Simulation summary

1. Rh2Si (Pnma), (102) surface, outer planes as cut: Si/Rh/Rh/Rh at depths of 0.0/0.2/0.7/1.1 Å, axes: 5.5 × 3.9 × 7.4 Å: rev-vdW-DF2 (remark: not checked against measurements) WF 5.08 eV